PBE run on hexagonal HfWN₂ (space group P-6) finished: density of states within about 0.4 eV of the Fermi energy = 0.149 states/eV per atom
PBEsol run on SnGe6Pb (space group P3m1), In substituting for Ge (site 4 of 6), 1 in 24 finished: density of states within about 0.4 eV of the Fermi energy = 0.117 states/eV per atom
GFN1-xTB (tight binding) run on monoclinic Si₆C₅Ge (space group Cm), point defect Ga(Si) (site 2 of 6), Ga doping level: 8.33% finished: density of states within about 0.4 eV of the Fermi energy = 0.065 states/eV per atom
PBEsol run on AlSb, free-standing 2D crystal finished: density of states within about 0.4 eV of the Fermi energy = 0.498 states/eV per atom
r2SCAN run on trigonal HfTi₂N₃ (space group P-3m1), neutral point defect Va(Ti), calculated in a cell of 24 atoms finished: density of states within about 0.4 eV of the Fermi energy = 0.326 states/eV per atom
LDA run on fluorite-type PtAl₂ (space group Fm-3m) finished: density of states within about 0.4 eV of the Fermi energy = 0.381 states/eV per atom
vdW-DF-C09 run on delta-MoN (space group P6₃mc), neutral point defect Oᵢ, calculated in a cell of 32 atoms finished: density of states within about 0.4 eV of the Fermi energy = 0.423 states/eV per atom
PBEsol run on tetragonal Fe₂CoNi (space group P4/mmm) finished: density of states within about 0.4 eV of the Fermi energy = 1.072 states/eV per atom, spin polarization near the Fermi level = -70.33 %, largest local magnetic moment (spin contribution) = 2.802 μ_B
LDA run on tetragonal Hf₇ZrC₈ (space group P4/mmm) finished: density of states within about 0.4 eV of the Fermi energy = 0.140 states/eV per atom
PBE run on cubic Si₄Ge₃C (space group P-43m), neutral point defect Va(C), calculated in a cell of 32 atoms finished: density of states within about 0.4 eV of the Fermi energy = 0.223 states/eV per atom
SCAN run on ThCr2Si2-type KNi2Se2 (space group I4/mmm), neutral Ni vacancy, 25-atom cell finished: density of states within about 0.4 eV of the Fermi energy = 1.042 states/eV per atom
r²SCAN+SOC run on trigonal AuZnGa (space group P31m), point defect Cu(Au) (next to 6 Ga and 3 Zn), 1 of 9 replaced finished: density of states within about 0.4 eV of the Fermi energy = 0.270 states/eV per atom
PBE run on hexagonal MoAs (space group P6₃/mmc), point defect Sb(Mo) (site 2 of 2), 1 of 16 replaced finished: density of states within about 0.4 eV of the Fermi energy = 0.501 states/eV per atom
PBEsol run on rhombohedral Au₂In₃Sb (space group R3m), point defect Cd(Au) (next to 5 In and 3 Sb), 1 of 8 replaced finished: density of states within about 0.4 eV of the Fermi energy = 0.362 states/eV per atom
LDA (VWN) run on monoclinic Pt₂SSe₃ (space group Pm) finished: density of states within about 0.4 eV of the Fermi energy = 0.241 states/eV per atom
PBEsol run on rhombohedral ZrTi₄N₅ (space group R-3m), neutral point defect Va(N) (site 2 of 3), calculated in a cell of 40 atoms finished: density of states within about 0.4 eV of the Fermi energy = 0.400 states/eV per atom
WC run on BaTaO3 (space group Pm-3m) finished: density of states within about 0.4 eV of the Fermi energy = 0.233 states/eV per atom
PBE run on orthorhombic Ti₂TaMoSe₈ (space group Pmm2), point defect Mn(Ti) (site 1 of 2), 1 of 4 replaced finished: density of states within about 0.4 eV of the Fermi energy = 0.398 states/eV per atom, spin polarization near the Fermi level = -9.43 %, total magnetic moment per cell = 2.925 μ_B, largest local magnetic moment (spin contribution) = 3.125 μ_B
PBE run on tetragonal In₂BP₂As (space group I-4m2), neutral point defect As(B), calculated in a cell of 30 atoms (remark: doubtful) finished: density of states within about 0.4 eV of the Fermi energy = 0.228 states/eV per atom
rev-vdW-DF2 run on trigonal Pt₃TeSe₅ (space group P3m1), point defect Cl(Se) (site 4 of 5), Cl doping level: 20% finished: density of states within about 0.4 eV of the Fermi energy = 0.455 states/eV per atom
optB88-vdW run on gamma-TiAl finished: density of states within about 0.4 eV of the Fermi energy = 0.849 states/eV per atom
LDA run on trigonal W₂Si₃C₅ (space group P3m1) finished: density of states within about 0.4 eV of the Fermi energy = 0.350 states/eV per atom
PBE run on C54 TiSi₂, neutral point defect Nᵢ, 36-atom simulation cell, +2.4% equibiaxial strain parallel to (001) finished: density of states within about 0.4 eV of the Fermi energy = 0.358 states/eV per atom
optB88-vdW run on trigonal Mo₂Ta₂S₇Se (space group P3m1), point defect P(S) (site 7 of 7), 1 of 21 replaced finished: density of states within about 0.4 eV of the Fermi energy = 0.355 states/eV per atom